{"compound": "NbOI2", "space_group": "C2, No. 5", "method": "HSE06+D3", "net magnetic moment μ [μ_B/atom]": 0.00}
{"compound": "LiBiO3", "space_group": "C2/m", "method": "r2SCAN+rVV10", "net magnetic moment μ [μ_B/atom]": 0.00}
{"compound": "YPt2", "space_group": "Fd-3m", "method": "PBE", "net magnetic moment μ [μ_B/atom]": 0.00}
{"compound": "KB3Cl3", "space_group": "R-3, No. 148", "method": "r²SCAN", "net magnetic moment μ [μ_B/atom]": 0.00}
{"compound": "CaPd6Sn", "space_group": "P63/mmc", "method": "r²SCAN", "net magnetic moment μ [μ_B/atom]": 0.00}
{"compound": "Pt2Ge", "space_group": "I4/mmm, No. 139", "method": "r²SCAN", "net magnetic moment μ [μ_B/atom]": 0.00}
{"compound": "spinel MgRh2O4", "space_group": "Fd-3m", "method": "r²SCAN", "net magnetic moment μ [μ_B/atom]": 0.00}
{"compound": "L12 PtCu3", "method": "r2SCAN+rVV10", "net magnetic moment μ [μ_B/atom]": 0.00}
{"compound": "Sc3Pd", "space_group": "Pnma, No. 62", "method": "r²SCAN", "net magnetic moment μ [μ_B/atom]": 0.00}
{"compound": "AgCuZnCl4", "space_group": "I-4", "method": "r²SCAN", "net magnetic moment μ [μ_B/atom]": 0.00}
{"compound": "Na2Ti2As2H", "space_group": "I4/mmm, No. 139", "method": "r2SCAN+rVV10", "net magnetic moment μ [μ_B/atom]": 0.00}
{"compound": "MnNiCu", "space_group": "Imm2", "method": "r²SCAN", "net magnetic moment μ [μ_B/atom]": 0.00}
{"compound": "CuMg2O2F", "space_group": "R-3m, No. 166", "method": "r²SCAN", "net magnetic moment μ [μ_B/atom]": 0.00}
{"compound": "HfPtPb", "space_group": "Cmcm, No. 63", "method": "r2SCAN+rVV10", "net magnetic moment μ [μ_B/atom]": 0.00}
{"compound": "K2GeWO6", "space_group": "Fm-3m", "method": "r²SCAN", "net magnetic moment μ [μ_B/atom]": 0.00}
{"compound": "YHf2W3Re3", "space_group": "P-3m1", "method": "r²SCAN", "net magnetic moment μ [μ_B/atom]": 0.00}